- Sc6FeSb2 (P-62m), -2% biaxial strain in the (0001) plane: PBEsol density of states within about 0.2 eV of the Fermi level 0.926 states/eV per atom, energy relative to the unstrained cell 8.211 meV/atom, mean in-plane stress, positive in tension -3.139 GPa
- HfSi2C2Sn (Imm2): r2SCAN density of states within about 0.2 eV of the Fermi level 0.162 states/eV per atom
- MnCo2Pd (P4mm), +3% uniaxial strain along [110], other dimensions held: PBE density of states within about 0.2 eV of the Fermi level 0.735 states/eV per atom, mean Fermi velocity 2.960 10⁵ m/s, spin polarisation near the Fermi level -52.76 %, largest spin moment on one atom 3.491 μB
- TlGaBi2 (P4/mmm): WC (remark: doubtful: the k-mesh, or the interpolation on it, may be too coarse) density of states within about 0.2 eV of the Fermi level 0.474 states/eV per atom, mean Fermi velocity 7.052 10⁵ m/s
- ScNbNi2 (Pm), +1.2% uniaxial strain along [100]: PBE density of states within about 0.2 eV of the Fermi level 0.750 states/eV per atom, mean Fermi velocity 2.028 10⁵ m/s
- Pb2CGe (Pmn21): PBE+D3 density of states within about 0.2 eV of the Fermi level 0.150 states/eV per atom
- W (Im-3m): PBE density of states within about 0.2 eV of the Fermi level 0.459 states/eV per atom, mean Fermi velocity 8.077 10⁵ m/s, shear modulus (Hill average) 152.1 GPa, Young's modulus (Hill average) 391.3 GPa, elastic constant C11 523.8 GPa, elastic constant C12 196.8 GPa; vs expt.: shear modulus = 160 GPa (isotropic-solid value), Young's modulus = 405 GPa (wire), C11 = 522.39 GPa (cubic, single crystal, 297 K), C12 = 203 GPa (bcc, single crystal)
- InPN2 (P3m1): PBEsol density of states within about 0.2 eV of the Fermi level 0.231 states/eV per atom, mean Fermi velocity 4.842 10⁵ m/s
- Ag2In2Sn (Cm), +1% biaxial strain in the (100) plane: PBE (remark: doubtful: the k-mesh, or the interpolation on it, may be too coarse) density of states within about 0.2 eV of the Fermi level 0.407 states/eV per atom
- TaTiWMo (Pmmn): r2SCAN density of states within about 0.2 eV of the Fermi level 0.962 states/eV per atom
- TiSeTe, freestanding sheet: rSCAN density of states within about 0.2 eV of the Fermi level 0.362 states/eV per atom
- Ga4Sb3As (P-43m), -1% uniaxial strain along [001]: LDA density of states within about 0.2 eV of the Fermi level 0.021 states/eV per atom, energy relative to the unstrained cell 0.530 meV/atom, uniaxial stress, positive in tension -0.648 GPa
- hcp Ru (P63/mmc): PBEsol density of states within about 0.2 eV of the Fermi level 0.772 states/eV per atom, mean Fermi velocity 7.073 10⁵ m/s
- Lu2Sc2Si3 (P-6m2), at 2 GPa: WC density of states within about 0.2 eV of the Fermi level 0.679 states/eV per atom
- V3BiSb (R-3m), +0.5% biaxial strain in the (0001) plane: r2SCAN density of states within about 0.2 eV of the Fermi level 0.985 states/eV per atom, energy relative to the unstrained cell 0.645 meV/atom, mean in-plane stress, positive in tension 1.065 GPa
- LiAg2H6 (P321), +1.5% biaxial strain in the (10-10) plane: LDA density of states within about 0.2 eV of the Fermi level 0.110 states/eV per atom, energy relative to the unstrained cell 1.075 meV/atom, mean in-plane stress, positive in tension 1.366 GPa